First-principles data

- hafnium oxide (HfO2) (Pca2_1), Y_Hf center, charge +1, spin 1, about C1 symmetry, nucleus: O with 2 Hf at 2.02 to 2.12 Å and 1 Y at 2.41 Å, 2.33 Å from the atom with the most spin: r²SCAN on HSE06 geometries (remark: a lower, rearranged state exists; the defect's images may have set the spin's place; the electron may be partly the host's own; in a test radical the isotropic part was over 25% off the all-electron value) isotropic part of the ¹⁷O hyperfine tensor -28.7 MHz, anisotropic ¹⁷O hyperfine coupling constant b (A∥ = a + 2b) -29.1 MHz